Calculated properties

zinc diarsenide (ZnAs2) (#14); Boltzmann equation in r2SCAN+rVV10; fraction of the phonon thermal conductivity carried by interband tunneling at 300 K (r2SCAN BTE): 1.69 %; max/min LTC anisotropy at 300 K (DFT-r2SCAN + BTE): 1.38; lowest directional κL at 300 K (r2SCAN, phonon BTE): 9.33 W/mK; mean phonon Γ/ω at 300 K (r2SCAN BTE): 1.06 %; lattice thermal conductivity (κxx + κyy + κzz)/3 at 300 K (r2SCAN, BTE): 10.73 W/mK
B2 ruthenium aluminide; revTPSS; ΔEf: -0.63 eV/atom; vs experimental value: formation enthalpy -120 kJ/mol
Ba3ThTe7 (#44); Boltzmann equation in r2SCAN+rVV10; coherence fraction κC/(κP + κC) at 300 K in vdW-corrected r2SCAN: 17.73 %; max/min LTC anisotropy at 300 K (DFT-r2SCAN + BTE): 1.39; lowest directional κL at 300 K (r2SCAN, phonon BTE): 0.58 W/mK; mean phonon Γ/ω (r2SCAN+vdW, 300 K): 3.3 %; lattice thermal conductivity (κxx + κyy + κzz)/3 at 300 K (r2SCAN, BTE): 0.68 W/mK
lanthanum gallogermanate (La3Ga5GeO14) (#143); r²SCAN; atomic volume: 12.9 Å³ per atom
Y6CN2 (#12); r²SCAN; compression modulus: 78 GPa
Au2Cd3In (#156); r²SCAN; current spin polarization P (majority minus minority): 0.00 %; smallest unscreened plasma frequency for any polarisation direction: 7.03 eV; largest principal value of the plasma frequency tensor: 8.33 eV; ρ0λ: 10.6 10⁻¹⁶ Ω m²; ρ × λ (best axis): 9.6 10⁻¹⁶ Ω m²; (ρλ)_max (worst axis): 13.0 10⁻¹⁶ Ω m²
CuHg2GaS4 (#82); r²SCAN; compression modulus: 70 GPa
La2Sb (#139), wavelength: 520, thickness: 10; r2SCAN+rVV10; smallest principal value of ħω_p: 1.71 eV; plasma frequency anisotropy ωp,mid/ωp,max along the principal axes: 1; reflectance at 520 nm: 41 %; Q_LSP (−ε′/ε″) at 520 nm: 0.00; CIE 1976 lightness (L*): 71; red–green coordinate a*: 0.00
Zr3NiO (#63); Meep, on r2SCAN; wire-grid polarizer extinction ratio at 193 nm: 15.2 dB; transmission of the wire grid at 193 nm: 28 %
ordered Mg0.5Cd0.5Te (#115); r2SCAN+rVV10 with independent particles and HSE06's gap, where absorption reaches 1 per μm; optical absorption edge taken at α = 1 μm⁻¹: 2.40 eV
Al7BN8 (#8); r²SCAN; mass density: 3.30 g/cm³; decomposition energy (negative if stable): 136 meV per atom; crystal binding energy relative to isolated atoms: 5.82 eV/atom
RbSbTeO6 (Imma); r²SCAN; G-modulus: 89 GPa; E-modulus: 216 GPa